Calculated properties

formula; space group; system; functional; remark; substitution energy E_sub [eV]
Ba2SiO2S2; P21/m; As substituting for S (5-fold site), 1 in 8; DFT-LDA; doubtful: it includes the strain energy of another functional's geometry; 3.36
Mo1 N1 Ta1; P4/nmm; selenium on the nitrogen site (SeN), 1 in 8; r2SCAN+D3(BJ)+SOC; -; 5.47
BaSr2S3; Immm; F substituting for S (site 1 of 2), 1 in 15; DFT (PBEsol); -; -0.98
Cd1 Hg6 Se1 Te6; Imm2; thallium on the mercury site (TlHg) (site 1 of 3), 1 in 12; DFT-LDA; doubtful: it includes the strain energy of another functional's geometry; 0.56
WTi2Si2C5; R3m; Ge substituting for C (site 3 of 5), 1 in 20; rMS-RPBEl; doubtful: it includes the strain energy of another functional's geometry; 3.25
Ca1 O8 Te1 Zr2; Cmmm; yttrium on the calcium site (YCa), 1 in 4; r2SCAN+SOC; -; -0.91
Hf2Ge; I4/mcm; Ta substituting for Hf, 1 in 16; SevenNet-l3i5 (machine-learned potential); -; 0.56
Hf2 In1 Pd3; P3̄m1; cadmium on the indium site (CdIn), 1 in 6; r2SCAN+SOC; doubtful: it includes the strain energy of another functional's geometry; 0.38
Ga2 P1 Ti6; P6̄2m; hafnium on the titanium site (HfTi) (12-fold site), 1 in 18; r2SCAN+rVV10; doubtful: it includes the strain energy of another functional's geometry; 0.45
Cu2CdGeTe4; I-42m; Sc substituting for Cd, 1 in 4; r2SCAN+D3(BJ)-ATM; -; -1.11
B1 Ir6 Sc2; Fm3̄m; titanium on the scandium site (TiSc), 1 in 8; r2SCAN meta-GGA; -; 0.08
fergusonite yttrium tantalate; C2/c; vanadium on the tantalum site, 1 in 4; MS-B86bl; -; 1.75
Cu1 Hf1 Pd2; Pmmn; zirconium on the hafnium site (ZrHf), 1 in 8; r2SCAN meta-GGA; -; 0.05
Bi2 Pd1; Fm3̄m; magnesium on the bismuth site (MgBi), 1 in 16; DFT (PBEsol); doubtful; -0.29
InGa2Sb3; C2; Mg substituting for In, 1 in 6; DFT (PBEsol); -; -0.44
F6 In1 Li2 Na1; R3; lead on the lithium site (PbLi) (site 1 of 2), 1 in 8; PET-OMat-S (machine-learned potential); -; 3.49
C1 Si4; I4₁/amd; arsenic on the silicon site (AsSi) (next to 2 C), 1 in 40; DFT (PBEsol); -; 0.64
Ga1 Ir7; Fm3̄m; mercury on the gallium site (HgGa), 1 in 4; HSE06 hybrid DFT; -; 2.87
Fe1 Pt3; P4/mmm; niobium on the iron site (NbFe), 1 in 8; MACE-MPA-0 (machine-learned potential); -; -1.95
silicon diselenide; P2₁/c; tungsten on the silicon site (WSi) (site 2 of 2), 1 in 8; r2SCAN+rVV10; doubtful: it includes the strain energy of another functional's geometry; 2.43
Ni2 Sc5 Sn1; Fmmm; cobalt on the nickel site (CoNi), 1 in 8; DFT (PBEsol); -; 0.28
Cs1 H4 K1 Pd1; I4̄m2; strontium on the cesium site (SrCs), 1 in 4; r2SCAN meta-GGA; -; -0.70
Sc3MnS6; R3; Y substituting for Sc (site 1 of 3), 1 in 9; MACE-MPA-0 (machine-learned potential); -; -0.32
In3Se4; R-3m; Sr substituting for In (3-fold site), 1 in 12; PBEsol+D3(BJ); doubtful: it includes the strain energy of another functional's geometry; -2.06
β-lead dioxide; -; sulfur on the oxygen site (SO), 1 in 16; SCAN+rVV10; doubtful: it includes the strain energy of another functional's geometry; 2.33
O1 Pb3 Zr5; P6₃/mcm; fluorine on the oxygen site (FO), 1 in 4; HSE06 hybrid DFT; -; 1.09
Ni3V2O8; Cmce; Pt substituting for Ni (site 2 of 2), 1 in 6; r2SCAN meta-GGA; -; 3.70
Ca2 Ge1 S4; Ama2; aluminum on the germanium site (AlGe), 1 in 4; revTPSS; doubtful: it includes the strain energy of another functional's geometry; -0.28
Ca1 O7 Ti2 Zr1; C2; fluorine on the oxygen site (FO) (site 3 of 4), 1 in 21; SevenNet-0+D3(BJ) (machine-learned potential); -; 0.26
Ag1 Mg1 Sr2; P4/mmm; tin on the magnesium site (SnMg), 1 in 8; HSE06 hybrid DFT; doubtful: it includes the strain energy of another functional's geometry; -1.56
Cl6 Nb1 Rb2; Fm3̄m; sulfur on the chlorine site (SCl), 1 in 24; r2SCAN meta-GGA; -; 0.59
Cu2HgSnTe4; I-42m; Zn substituting for Hg, 1 in 4; HSE06 hybrid DFT; doubtful: it includes the strain energy of another functional's geometry; -0.57